Q: What does r2SCAN give for an unsupported Ø 0.41 nm nanowire with [001] axial orientation, made of HfSi₂ (space group Cmcm) (3 atoms per repeat, as HfSi2) (remark: magnetic here, unlike the bulk, perhaps spuriously)?
A: The mean change in bond length on relaxing from the ideal cut is -8.4 % and the largest distance between nuclei across the wire is 2.7 Å.

Q: What does r2SCAN give for an unsupported Ø 0.61 nm nanowire with [001] axial orientation, made of PdSi (space group Pnma) (12 atoms per repeat, as Pd6Si6)?
A: The mean change in bond length on relaxing from the ideal cut is -3.5 % and the largest distance between nuclei across the wire is 5.2 Å.